Calculated properties

gaseous SnCl3(hfac) (name: trichloro(hexafluoroacetylacetonato)tin) was studied in G0W0@ωB97X-D3(BJ)//ωB97X-D3(BJ) (remark: not checked against measurements), where its ionization energy of occupied level 26, counted from the highest, degenerate levels grouped equals 22.9 eV, its ionization energy of occupied level 27, counted from the highest, degenerate levels grouped equals 24.6 eV, its ionization energy of occupied level 28, counted from the highest, degenerate levels grouped equals 24.9 eV, its ionization energy of occupied level 29, counted from the highest, degenerate levels grouped equals 25.3 eV, its ionization energy of occupied level 30, counted from the highest, degenerate levels grouped equals 25.3 eV and its ionization energy of occupied level 31, counted from the highest, degenerate levels grouped equals 25.8 eV.